DFT results

rev-vdW-DF2 run on Sc in place of one Ru atom 3.9 Å below the stepped Ru(10-15) surface (remark: this method missed its lab check on pure metals) finished: substitution energy of Sc for Ru relative to bulk Sc and bulk Ru = -0.55 eV
r²SCAN+rVV10 on rescaled rev-vdW-DF2 geometries run on Ge substituting for one Co atom at a depth of 1.9 Å in Co/Si-terminated CoSi₂(110) (remark: the same calculation in rev-vdW-DF2 missed its lab check on pure metals; metastable, as a structure with a displaced host atom lies lower) finished: Ge-on-Co substitutional formation energy E_form with chemical potentials from the elemental solids (Co ferromagnetic) = 2.21 eV, segregation energy relative to the equivalent site 3.8 Å below the surface (negative if this site is favored) = -0.16 eV